{"compound": "titanium disilicide", "space_group": "Fddd, #70", "system": "argon hopping between interstitial positions, equilibrium configuration Ar replacing Si and displacing it, lattice parameters a < b < c, highest saddle point for 2D diffusion in the (010) plane, Ar adjacent to 4 Ti and 6 Si, host Si moved off lattice positions", "method": "r2SCAN", "QTAIM atomic charge q(Ar) [e]": -0.30, "Ar Bader volume [Å^3]": 14.9}
{"compound": "iridium monosilicide", "space_group": "Pnma, #62", "system": "argon hopping between interstitial positions, on the way Ar takes a site of Si and pushes that atom out, at the highest saddle for diffusion within the (001) plane, Ar next to 3 Ir and 3 Si, host Ir/Si displaced off the lattice sites", "method": "r2SCAN", "QTAIM atomic charge q(Ar) [e]": -0.14, "Ar Bader volume [Å^3]": 14.0}
{"compound": "trimolybdenum silicide", "space_group": "Pm-3n, #223", "system": "Ar bound to the Si vacancy, Ar at a site neighboring 12 Mo", "method": "r2SCAN", "QTAIM atomic charge q(Ar) [e]": -0.33, "Ar Bader volume [Å^3]": 13.8}
{"compound": "an extra Ar atom in amorphous Ta2N", "system": "in one cell, at the most stable site, with nearby atoms Ta 2.65, Ta 2.84, N 2.88, N 2.89, Ta 2.93, N 3.02, Ta 3.10, Ta 3.13, Ta 3.23 Å away", "method": "r2SCAN", "remark": "a most stable site has a host atom moved to another place, and a lower one may have been missed; a learned potential made the glass", "atoms-in-molecules (AIM) net charge on the Ar atom [e]": -0.16, "approximate partial atomic volume of argon [Å^3]": 24.4, "max. displacement u_max of the host atoms (reached by N) [Å]": 3.07}